{"formula": "Al1 Mg2 Zn3", "sg": "No. 166", "case": "(0001) in-plane biaxial strain of +0.8%", "xc": "DFT (PBEsol)", "lowest optical phonon at the zone centre (negative if imaginary) [cm⁻¹]": 68.42}
{"formula": "Bi2 Pd1 Sn1", "sg": "No. 65", "xc": "r2SCAN meta-GGA", "lowest optical phonon at the zone centre (negative if imaginary) [cm⁻¹]": 29.49}